DFT results

At the r2SCAN meta-GGA level, neutral Pt_i in Ba6IrPtAu2 (R3) (30-atom cell) shows a density of states N(E) averaged over approximately E_F ± 0.4 eV of 0.588 states/eV per atom.
At the optB88-vdW level, neutral V_S (site 1 of 7) in HfZr3S7Se (P3m1) (36-atom cell, from the pure elements) (remark: doubtful: it includes the strain energy of another functional's geometry) shows an E_f of 3.9 eV.